According to r²SCAN, Ta4TiCN4 [P3m1] has an atomic volume of 11 Å³ per atom. At the LAK level, GeSSe [Cc] shows an atomic volume of 27 Å³ per atom. At the r²SCAN level, Zr2ZnIn [Cmmm] shows an atomic volume of 20 Å³ per atom. According to PET-OMat-S (machine-learned potential), Y6InGa2P3 [C2/m] has an atomic volume of 25 Å³ per atom. At the PET-OMat-S (machine-learned potential) level, Al5N2P3 [Imm2] shows an atomic volume of 16 Å³ per atom. According to GGA-PBEsol, Ag3TeF [R3] has an atomic volume of 21 Å³ per atom. At the r2SCAN+D3(BJ) level, ZnSbS3 [C2/m] shows an atomic volume of 23 Å³ per atom. At the PET-OMAD-S+D3(BJ) (machine-learned potential) level, CuAlTe2 [Pm] (at 1.5 GPa) (remark: doubtful) shows an atomic volume of 22 Å³ per atom.